Task: estimate the hybrid DFT (HSE06) result for LaRh4In6 [I-42m].
Answer: electronic density of states near the Fermi level (within about 0.4 eV) 0.452 states/eV per atom

Task: estimate the DFT (r2SCAN) result for the YZnNiGe₂ (100) surface [I4̄m2, no. 119] (film thickness 6.0 Å).
Answer: average nearest-neighbor distance 2.500 Å, slab thickness between the outermost nuclei 4.961 Å and smallest interatomic separation 2.285 Å